With HSE06, we obtain for a Si dangling bond (backed by three O) near the interface of SiO2 on Si0.75Ge0.25(110) strained to Si (4.3 Å into the amorphous SiO2 from interface 2, total charge 0, reaction: Si• + NH3 → Si-NH2 + H) (remark: one path at one site in one model; the bonds that change differ from those named; an end point may not be fully relaxed; the products have a lower arrangement; not checked against measurements) an activation energy for the reverse reaction, Ea,r of 0.38 eV.
Calculations on a near-interface N dangling bond with mixed back bonds (two Ga, one Al) for Si3N4 on polar-oriented Al0.25Ga0.75N (1.0 Å into the Al0.25Ga0.75N from interface 2, the N face, (000-1), of Al0.25Ga0.75N against Si3N4, total charge 0, reaction: N• + H2 → N-H + H) with LC-ωPBE (remark: one path at one site in one model; the dangling bond's spin starts on another atom; the bonds that change differ from those named; the released atom ends up bonded, not free; an end point may not be fully relaxed; more than one step, with one saddle converged; the path dips below its end; not checked against measurements) yield an activation energy for the reverse reaction, Ea,r of 0.66 eV.
Calculations on an O vacancy near the interface of amorphous Al2O3 on the (001) surface of bixbyite In2O3 (2.4 Å into the bixbyite In2O3 from interface 1, total charge 0, reaction: the O vacancy + H2 → 2 H on its cations) with HSE06 (remark: one path at one site in one model; the products have a lower arrangement; not checked against measurements) yield an activation energy for the reverse reaction, Ea,r of 1.35 eV and a reaction energy, ΔE of -0.92 eV.
Calculations on a Si dangling bond (backed by three Si, a model of the Pb1 centre) near the interface of Si(001) surface covered with Si4O5N2 (1.0 Å into the Si from interface 2, total charge 0, reaction: Si-H + H2O → Si-OH + H2) with HSE06 (remark: one path at one site in one model; the bonds that change differ from those named; the products have a lower arrangement; not checked against measurements) yield an activation energy for the reverse reaction, Ea,r of 1.22 eV and a reaction energy, ΔE of 0.74 eV.
With r²SCAN+rVV10, we obtain for the etch step (*Ge)GeF3 + HF(g) + NH3(g) → *GeH + GeF4(g) + NH3(g) (HF breaking the last Ge-Ge back bond, with NH3 as the proton's relay; once the site has reacted with 2 HF) on Ge(110), with one H on each top Ge atom (1.36 nm² cell) (remark: this method missed its lab check on barriers; a higher saddle may lie on the way; a lower path may exist; the saddle covers only a later part of the step; the saddle covers only part of the step) an activation energy of the reverse reaction, measured from the adsorbed products of 0.49 eV.
With HSE06, we obtain for an O vacancy near the interface of amorphous HfO2 on amorphous In3GaZn2O8 (6.4 Å into the amorphous In3GaZn2O8 from interface 1, total charge +2, reaction: H in the O vacancy + H on a nearby anion → the vacancy + H2) (remark: one path at one site in one model; not checked against measurements) an activation energy for the reverse reaction, Ea,r of 0.78 eV.
Calculations on a vacant O site near the interface of the Hf0.5Zr0.5O2/SiO2 stack on the (001) face of Si (4.6 Å into the amorphous Hf0.5Zr0.5O2 from interface 2, the first interface of SiO2 with Hf0.5Zr0.5O2, total charge +1, reaction: H in the O vacancy → the vacancy + H on a nearby anion) with HSE06 (remark: one path at one site in one model; an end point may not be fully relaxed; more than one step, with one saddle converged; the end differs between HSE06 and r2SCAN; not checked against measurements) yield an activation energy for the reverse reaction, Ea,r of 0.61 eV.
With HISS, we obtain for regular O atom near the a-SiO2/a-InGaZnO4 interface (4.2 Å into the amorphous InGaZnO4 from interface 1, total charge +1, reaction: O-H → H on another O, sought towards the channel's middle) (remark: one path at one site in one model; not checked against measurements) an activation energy for the reverse reaction, Ea,r of 0.44 eV.
Calculations on Si dangling-bond defect of the N_2O≡Si type near the interface of Si2N2O on Si(001) (3.4 Å into the amorphous Si2N2O from interface 2, total charge 0, reaction: Si-H + HF → Si-F + H2) with HSE06 (remark: one path at one site in one model; not checked against measurements) yield an activation energy for the reverse reaction, Ea,r of 2.25 eV.
Calculations on a Si dangling bond (backed by two O and one Si) near the interface of SiO2 on Si(110) (1.4 Å into the amorphous SiO2 from interface 1, total charge 0, reaction: Si• + NH3 → Si-NH2 + H) with LC-ωPBE (remark: one path at one site in one model; the released atom ends up bonded, not free; an end point may not be fully relaxed; more than one step, with one saddle converged; the path dips below its end; not checked against measurements) yield an activation energy for the reverse reaction, Ea,r of 0.62 eV.
Calculations on O-vacancy defect near the interface of an amorphous ZrO2 film on amorphous SiO2 (2.0 Å into the amorphous ZrO2 from interface 1, total charge +1, reaction: H in the O vacancy → the vacancy + H on a nearby anion) with HSE06 (remark: one path at one site in one model; the products have a lower arrangement; not checked against measurements) yield an activation energy for the reverse reaction, Ea,r of 0.45 eV and a reaction energy, ΔE of 2.32 eV.
Calculations on O-vacancy defect near the interface of an amorphous HfO2 film on amorphous SiO2 (0.3 Å into the amorphous HfO2 from interface 1, total charge 0, reaction: the O vacancy + H2 → 2 H on its cations) with HSE06 (remark: one path at one site in one model; the H2 is bound to the site; not checked against measurements) yield an activation energy for the reverse reaction, Ea,r of 1.40 eV.
With LC-ωPBE, we obtain for a Ge dangling bond (backed by two Si and one Ge) near the interface of SiO2 on relaxed Si0.5Ge0.5(001) (0.9 Å into the Si0.5Ge0.5 from interface 1, total charge 0, reaction: Ge• + H2O → Ge-OH + H) (remark: one path at one site in one model; the released atom ends up bonded, not free; the products have a lower arrangement; not checked against measurements) an activation energy for the reverse reaction, Ea,r of 0.56 eV and a reaction energy, ΔE of 0.69 eV.
Calculations on a vacant oxygen site near the boundary between (11-20)-oriented ZnO and its amorphous Al2O3 overlayer (0.5 Å into the amorphous Al2O3 from interface 1, total charge +2, reaction: H in the O vacancy + H on a nearby anion → the vacancy + H2) with HSE06 (remark: one path at one site in one model; the products have a lower arrangement; not checked against measurements) yield an activation energy for the reverse reaction, Ea,r of 0.29 eV and a reaction energy, ΔE of 0.51 eV.
Calculations on the etch step (*O)3Si(CH3) + O(g) → (*O)3Si(CH2•) + OH(g) (O• taking H) on α-cristobalite SiO2(101) with 4.9 single silanols per nm² (1.63 nm² cell) with RPBE//r²SCAN+rVV10 (remark: r2SCAN+rVV10 missed its lab check on barriers; its electronic state is in doubt; semilocal DFT tends to lower or remove radicals' barriers) yield an activation energy of the reverse reaction, measured from the adsorbed products of 0.35 eV and an overall activation barrier including product desorption (maximum energy increase from any state to a subsequent one) of 0.23 eV.
With rev-vdW-DF2//r²SCAN+rVV10, we obtain for the reaction Ge2H6(g) → GeH3* + GeH3* (dissociative adsorption) at the two atoms of one dimer (bare Si and bare Si) on H-terminated Si(001)-(2×1) apart from the reaction site, with one subsurface Ga atom directly below the reaction site (in-plane supercell area 2.36 nm²) (remark: r2SCAN+rVV10 missed its lab check on barriers; other bonds change too; the product isn't quite the equation's) a backward reaction barrier of 0.83 eV.
With HSE06-D3(BJ)//r²SCAN+rVV10, we obtain for the etch step (*Si)2(*SiH)SiH + HF(g) + NH3(g) → (*Si)2(*SiH)SiF + H2(g) + NH3(g) (HF replacing H, with NH3 as the proton's relay) on (2×1)-reconstructed Si(100) carrying one H on every dimer atom (1.18 nm² slab cell) (remark: r2SCAN+rVV10 missed its lab check on barriers; a barrierless path may exist; a higher saddle may lie on the way; the saddle covers only a later part of the step; the saddle covers only part of the step) an activation energy of the reverse reaction, measured from the adsorbed products of 0.98 eV.
With HISS, we obtain for an O vacancy near the interface of amorphous HfO2 on amorphous InGaZnO4 (0.5 Å into the amorphous InGaZnO4 from interface 2, total charge +2, reaction: H in the O vacancy + H on a nearby anion → the vacancy + H2) (remark: one path at one site in one model; not checked against measurements) an activation energy for the reverse reaction, Ea,r of 0.27 eV.
With RPBE//r²SCAN+rVV10, we obtain for the etch step *Hf + *OH + HBr(g) → *Hf-Br + H2O(g) (HBr turning OH into H2O; once the site has reacted with 1 HBr) on clean (001) facet of m-HfO2 (1.06 nm² slab cell) (remark: not checked against measurements; a higher saddle may lie on the way; a lower path may exist; the reference surface relaxed to a lower form; the saddle covers only a later part of the step; the saddle covers only part of the step; the surface is metastable, as it has a lower form) an activation energy of the reverse reaction, measured from the adsorbed products of 0.39 eV.
With RPBE//r²SCAN+rVV10, we obtain for the etch step *NiCl + *Cl → NiCl2(g) (the Ni is an adatom, and takes Cl from the terrace) on NiAl(110) with a terrace Cl coverage of 1.1 nm⁻² (0.92 nm² slab cell) (remark: not checked against measurements; a structure isn't fully relaxed; the saddle may be that of another motion) an activation energy of the reverse reaction, measured from the adsorbed products of 0.14 eV.
Calculations on an O vacancy near the interface of orthorhombic Hf0.5Zr0.5O2(100) on amorphous Al2O3 (0.0 Å into the amorphous Al2O3 from interface 1, total charge +1, reaction: H in the O vacancy → the vacancy + H on a nearby anion) with HISS (remark: one path at one site in one model; the products have a lower arrangement; not checked against measurements) yield an activation energy for the reverse reaction, Ea,r of 0.16 eV and a reaction energy, ΔE of 2.83 eV.
With RPBE//r²SCAN+rVV10, we obtain for the reaction BH3(g) + H* → BH2* + H2(g) (exchange with a surface group; the two bonds swap partners) at a surface Si atom on H-terminated Si(001)-(2×1) with one subsurface P atom directly below the reaction site (in-plane supercell area 2.36 nm²) (remark: not checked against measurements; a higher saddle may lie on the way; a state may be no true minimum; the saddle covers only a later part of the step) a reverse reaction barrier relative to the adsorbed product state of 0.23 eV.
Calculations on the etch step (*C)3Si(OH) + H2O(g) + H2O(g) → (*C)2Si(OH)2 + *CH + H2O(g) (H2O breaking the Si-C back bond, with a second H2O as the proton's relay) on 4H-SiC(0001) with one OH bonded to every surface silicon atom (A_cell = 0.98 nm²) with rev-vdW-DF2//r²SCAN+rVV10 (remark: r2SCAN+rVV10 missed its lab check on barriers; a higher saddle may lie on the way; on the hexagonally stacked one of this polytype's two terraces; the saddle covers only a later part of the step; the saddle covers only part of the step) yield an activation energy of the reverse reaction starting from the adsorbed products of 2.08 eV.
Calculations on Si dangling bond back-bonded to one Ge, one O and one Si near the interface of HfO2/SiO2 on Si0.75Ge0.25(001) pseudomorphically strained to Si (0.6 Å into the Si0.75Ge0.25 from interface 1, the upper (001) face of Si0.75Ge0.25 against SiO2, total charge 0, reaction: Si-H + H2O → Si-OH + H2) with r²SCAN+rVV10 (remark: one path at one site in one model; the products have a lower arrangement; not checked against measurements) yield an activation energy for the reverse reaction, Ea,r of 1.50 eV and a reaction energy, ΔE of 1.83 eV.